DFT results

## InLaTeO6 in P-31c
r2SCAN meta-GGA results
centroid of the La-projected phonon DOS: 119 1/cm
centroid of the In-projected phonon DOS: 178 1/cm
centroid of the Te-projected phonon DOS: 257 1/cm
centroid of the O-projected phonon DOS: 436 1/cm

## elpasolite ScNaCs2F6
r2SCAN meta-GGA results
centroid of the Cs-projected phonon DOS: 75 1/cm
centroid of the Na-projected phonon DOS: 171 1/cm
centroid of the Sc-projected phonon DOS: 306 1/cm
centroid of the F-projected phonon DOS: 242 1/cm

## Sc2O3 in R-3c
r2SCAN meta-GGA results
centroid of the Sc-projected phonon DOS: 286 1/cm
centroid of the O-projected phonon DOS: 423 1/cm

## Ba2ZnPN in P21/m
r2SCAN+rVV10 results
centroid of the Ba-projected phonon DOS: 91 1/cm
centroid of the Zn-projected phonon DOS: 162 1/cm
centroid of the P-projected phonon DOS: 210 1/cm
centroid of the N-projected phonon DOS: 343 1/cm

## Ga2MgGeO6 in C2/c
r2SCAN meta-GGA results
centroid of the Mg-projected phonon DOS: 251 1/cm
centroid of the Ga-projected phonon DOS: 246 1/cm
centroid of the Ge-projected phonon DOS: 297 1/cm
centroid of the O-projected phonon DOS: 478 1/cm

## ScVO3 in Pnma
r2SCAN+U results
centroid of the Sc-projected phonon DOS: 257 1/cm
centroid of the V-projected phonon DOS: 308 1/cm
centroid of the O-projected phonon DOS: 437 1/cm

## ν-DyBO3 in P-1
r2SCAN meta-GGA results
centroid of the Dy-projected phonon DOS: 139 1/cm
centroid of the B-projected phonon DOS: 906 1/cm
centroid of the O-projected phonon DOS: 495 1/cm

## alpha-UOF4
r2SCAN meta-GGA results
centroid of the U-projected phonon DOS: 146 1/cm
centroid of the O-projected phonon DOS: 410 1/cm
centroid of the F-projected phonon DOS: 266 1/cm

## Ru4Sc11 in Fm-3m
r2SCAN meta-GGA results
centroid of the Sc-projected phonon DOS: 185 1/cm
centroid of the Ru-projected phonon DOS: 119 1/cm

## Nb2SrO4 in Pbcm
r2SCAN meta-GGA results
centroid of the Sr-projected phonon DOS: 150 1/cm
centroid of the Nb-projected phonon DOS: 284 1/cm
centroid of the O-projected phonon DOS: 460 1/cm

## TiIn3Y3Te8 in R-3m
r2SCAN+rVV10 results
centroid of the Y-projected phonon DOS: 130 1/cm
centroid of the In-projected phonon DOS: 65 1/cm
centroid of the Ti-projected phonon DOS: 165 1/cm
centroid of the Te-projected phonon DOS: 95 1/cm

## KAsO2 in Pbcm
r2SCAN meta-GGA results
centroid of the K-projected phonon DOS: 132 1/cm
centroid of the As-projected phonon DOS: 223 1/cm
centroid of the O-projected phonon DOS: 402 1/cm